Simulation summary

gaseous SbCl2(NHMe), name: dichloro(methylamido)antimony / CCSD(T)//ωB97X-D3(BJ) (remark: not checked against measurements; the ion is at best metastable) / adiabatic ionization energy 8.75 eV
gaseous CH3CCHC(CH2)CH3 / ωB97M-V//ωB97X-D3(BJ) (remark: not checked against measurements) / adiabatic ionization energy (the cation is rearranged) 5.78 eV
gaseous H5O3Si3 (SMILES O1[SiH]O[SiH2]O[SiH2]1) / ωB97M-V//ωB97X-D3(BJ) (remark: not checked against measurements) / adiabatic ionization energy 6.61 eV
gaseous MoCl4(NEt2), name: tetrachloro(diethylamido)molybdenum / B2GP-PLYP-D3(BJ)//ωB97X-D3(BJ) (remark: not checked against measurements; the ion is at best metastable) / adiabatic ionization energy 7.81 eV
gaseous TiCl2(SMe), name: dichloro(methanethiolato)titanium / ωB97M-V//ωB97X-D3(BJ) (remark: not checked against measurements) / adiabatic ionization energy (the cation is rearranged) 8.32 eV
gaseous Hf(MeCp), name: (methylcyclopentadienyl)hafnium / PBE0-D3(BJ)//ωB97X-D3(BJ) (remark: not checked against measurements; a ground state's spin is unsure) / adiabatic ionization energy 5.79 eV
gaseous AsMe(NCO), name: (isocyanato)(methyl)arsenic / ωB97M-V//ωB97X-D3(BJ) (remark: not checked against measurements) / adiabatic ionization energy 7.90 eV
gaseous ClCN, name: cyanogen chloride / r²SCAN-D4//ωB97X-D3(BJ) / adiabatic ionization energy 11.94 eV
gaseous Cu(NH2)2, name: diamidocopper / ωB97M-V//ωB97X-D3(BJ) (remark: not checked against measurements) / adiabatic ionization energy (the cation is rearranged) 7.62 eV
gaseous WF5(NEtMe), name: (ethylmethylamido)pentafluorotungsten / ωB97M-V//ωB97X-D3(BJ) (remark: not checked against measurements; the ion is at best metastable) / adiabatic ionization energy 9.04 eV
gaseous RuCpEt(CO)2, name: dicarbonyl(cyclopentadienyl)(ethyl)ruthenium / B2GP-PLYP-D3(BJ)//ωB97X-D3(BJ) (remark: not checked against measurements) / adiabatic ionization energy 7.80 eV / adiabatic electron affinity 0.12 eV / anion vertical detachment energy 0.97 eV
gaseous La(NH2), name: amidolanthanum / CCSD(T)//ωB97X-D3(BJ) (remark: not checked against measurements) / adiabatic ionization energy 5.46 eV / vertical electron affinity 0.44 eV / adiabatic electron affinity 0.49 eV / anion vertical detachment energy 0.56 eV